Simulation summary

Calculations on Li<sub>3</sub>YIn<sub>2</sub>S<sub>6</sub> (131) [C2/m, no. 12] (against: water) with r2SCAN+rVV10 (remark: about 1.0 eV less on a face of like energy) yield an IE (semilocal DFT) of 5.70 eV and an electron affinity χ from a semilocal functional of 3.37 eV.

With DFT-r2SCAN, we obtain for Tl<sub>2</sub>SnB<sub>6</sub>O<sub>12</sub> (0001) [R-3, no. 148] an IE (semilocal DFT) of 5.99 eV and an electron affinity χ from a semilocal functional of 0.96 eV.

With r2SCAN+rVV10, we obtain for LiZnSnSbO<sub>6</sub> (010) [Pnn2, no. 34] (atoms: as cut) an IE (semilocal DFT) of 8.96 eV and an electron affinity χ from a semilocal functional of 6.22 eV.

With r2SCAN+rVV10, we obtain for In<sub>4</sub>Al<sub>2</sub>S<sub>9</sub> (010) [Cmc2<sub>1</sub>, no. 36] (against: water) an IE (semilocal DFT) of 6.92 eV and an electron affinity χ from a semilocal functional of 4.75 eV.

Calculations on a (100)-oriented surface of InO(NO<sub>3</sub>) [Aem2, no. 39] with r2SCAN+rVV10 yield an IE (semilocal DFT) of 8.83 eV and an electron affinity χ from a semilocal functional of 6.71 eV.

Calculations on BaCu<sub>2</sub>TiS<sub>4</sub> (001) [P222<sub>1</sub>, no. 17] with r2SCAN+rVV10 yield an IE (semilocal DFT) of 2.70 eV and an electron affinity χ from a semilocal functional of 1.22 eV.

Calculations on W<sub>2</sub>Mo<sub>7</sub>Se<sub>4</sub>S<sub>62</sub> (001) [C2, no. 5] (against: water) with r2SCAN+rVV10 yield an IE (semilocal DFT) of 5.65 eV and an electron affinity χ from a semilocal functional of 3.75 eV.

Calculations on Bi<sub>2</sub>SF<sub>4</sub> (0001) [P-3m1, no. 164] with r2SCAN+rVV10 (remark: about 1.8 eV less on a face of like energy) yield an IE (semilocal DFT) of 8.99 eV and an electron affinity χ from a semilocal functional of 6.57 eV.

Calculations on CdZnGe<sub>2</sub>N<sub>4</sub> (010) [Pc, no. 7] (against: water) with r2SCAN+rVV10 (remark: about 0.4 eV more on a face of like energy) yield an IE (semilocal DFT) of 5.83 eV and an electron affinity χ from a semilocal functional of 3.87 eV.

Calculations on the (100) surface of W3Mo2O15 [Pnma] with r2SCAN+rVV10 yield an IE (semilocal DFT) of 8.02 eV and an electron affinity χ from a semilocal functional of 6.22 eV.

With r2SCAN+rVV10, we obtain for the (010) surface of InClF2 [Cmcm] an IE (semilocal DFT) of 8.60 eV and an electron affinity χ from a semilocal functional of 4.87 eV.

Calculations on the (100) surface of Cs2Rb3Na2Ag8V5O20 [C2] (against: CdTe) with r2SCAN+rVV10 yield an IE (semilocal DFT) of 5.40 eV and an electron affinity χ from a semilocal functional of 3.40 eV.

With r2SCAN+rVV10, we obtain for AgInF<sub>6</sub> (0001) [R-3, no. 148] (remark: about 1.8 eV more on a face of like energy) an IE (semilocal DFT) of 8.12 eV and an electron affinity χ from a semilocal functional of 6.73 eV.

Calculations on BeCrV<sub>2</sub>B<sub>2</sub>O<sub>12</sub> (001) [C2, no. 5] with r2SCAN+rVV10 (remark: from the mean of two faces 0.6 eV apart) yield an IE (semilocal DFT) of 8.81 eV and an electron affinity χ from a semilocal functional of 6.56 eV.

Calculations on Cs<sub>3</sub>Al<sub>2</sub>H<sub>3</sub>F<sub>6</sub> (10-10) [P6<sub>3</sub>/m, no. 176] with r2SCAN+rVV10 yield an IE (semilocal DFT) of 4.80 eV and an electron affinity χ from a semilocal functional of 0.49 eV.

With DFT-r2SCAN, we obtain for the (100) surface of SrNdGaO4 [Pna21] (against: CdTe) (remark: 4f levels left out) an IE (semilocal DFT) of 4.62 eV and an electron affinity χ from a semilocal functional of 0.28 eV.

With DFT-r2SCAN, we obtain for Ba<sub>4</sub>Bi<sub>2</sub>RhIrO<sub>10</sub> (001) [C2, no. 5] (remark: from the mean of two faces 0.7 eV apart) an IE (semilocal DFT) of 2.25 eV and an electron affinity χ from a semilocal functional of 1.84 eV.

Calculations on 6H-silicon carbide (11-20) [P6<sub>3</sub>mc, no. 186] (against: water) with r2SCAN+rVV10 yield an IE (semilocal DFT) of 6.18 eV and an electron affinity χ from a semilocal functional of 3.82 eV. As measured, SiC (6H, P63mc) has an electron affinity of 3.45 eV. As measured, SiC (phase not stated) has an ionisation energy of 6.5 eV (approximate value).

Calculations on the orthorhombic ScClF2 (010) surface [Cmcm] with r2SCAN+rVV10 yield an IE (semilocal DFT) of 8.52 eV and an electron affinity χ from a semilocal functional of 3.87 eV.

With r2SCAN+rVV10, we obtain for W<sub>4</sub>Mo<sub>5</sub>Se<sub>20</sub>S<sub>10</sub> (001) [C2, no. 5] an IE (semilocal DFT) of 5.59 eV and an electron affinity χ from a semilocal functional of 4.15 eV.

Calculations on a (0001)-oriented surface of Mn(SO<sub>4</sub>)(SeO<sub>3</sub>) [P-3, no. 147] with r2SCAN+rVV10 yield an IE (semilocal DFT) of 9.73 eV and an electron affinity χ from a semilocal functional of 8.02 eV.

Calculations on Mg<sub>8</sub>Hg<sub>3</sub>Al<sub>2</sub>Se<sub>12</sub>S<sub>2</sub> (001) [P-4m2, no. 115] with r2SCAN+rVV10 yield an IE (semilocal DFT) of 7.01 eV and an electron affinity χ from a semilocal functional of 5.97 eV.

With r2SCAN+rVV10, we obtain for LuAlS<sub>3</sub> (0001) [P-3m1, no. 164] an IE (semilocal DFT) of 5.05 eV and an electron affinity χ from a semilocal functional of 3.22 eV.

Calculations on the (101) surface of Rb2LiPtF5 [P4/mmm] with r2SCAN+rVV10 (remark: about 1.6 eV more on a face of like energy) yield an IE (semilocal DFT) of 4.87 eV and an electron affinity χ from a semilocal functional of 1.86 eV.